{"formula": "orthorhombic Al6Re", "sg": "Cmcm", "case": "0.2 at% Al above stoichiometry", "xc": "PBEsol + dilute-defect thermodynamics", "remark": "the same calculation in r2SCAN missed its lab check on diffusion in compounds; a lower path may exist", "Ea,eff for Re_i-mediated diffusion along [001] at 300 °C (formation + migration) [eV]": 5.44}